## SrNiSi (space group Pnma), (100) surface, no spin
DFT (r2SCAN) results
workfunction: 3.72 eV

## 4H-SiC, doped with 10^17.2 cm⁻³ Al, grown at 1300 °C with anion share 1 and 10^−1 bar of hydrogen
VASP (PBEsol with hybrid band edges) results
remark: hydrogen from H2 or its compound with the anion, whichever gives it the lower chemical potential; in holes, at the solubility limit
log10 doping limit (cm⁻³): 16.44

## (011̄2)-oriented rhombohedral PbZnF₆ surface (space group R3̄, no. 148)
r2SCAN+rVV10 results
semilocal ionization energy: 10.24 eV
semilocal electron affinity χ = E_vac − EC: 7.71 eV

## rhombohedral TaReO₆ (space group R3, no. 146)
DFT (r2SCAN) results
formation energy per atom: -2.26 eV atom⁻¹